At the transition-state theory on rev-vdW-DF2//r²SCAN+rVV10 (no better than guessing on published processes) level, the initial uptake of RuO4 with no inhibitor on bare Ru(0001) versus β-Si3N4(0001) with 6.0 Cl and 6.0 NH per nm² (precursor gas at 10 Pa) (remark: this method missed its lab check on sticking probabilities; first steps on ideal surfaces, not a film's selectivity; this approach missed its lab check on selectivity; uptake on Ru(0001) may be too high; uptake on chlorinated Si3N4 may be too low) shows a log10 of the uptake rate on Ru(0001) over that on chlorinated Si3N4 at 150 °C of 22.5 and a log10 of the uptake rate on Ru(0001) over that on chlorinated Si3N4 at 250 °C of 19.4.